Computed values

Calculations on BaB₂S₄ (No. 148) with r²SCAN+rVV10 yield a distance to the next valence band of 0.02 eV.
Calculations on SrSnO₃ (No. 167) with DFT-r2SCAN yield a distance to the next valence band of 0.34 eV.
With DFT-r2SCAN, we obtain for Rb₄B₉Se₉ (No. 2) a distance to the next valence band of 0.05 eV.
With DFT-r2SCAN, we obtain for Li₂CdSnS₄ (No. 31) a distance to the next valence band of 0.00 eV.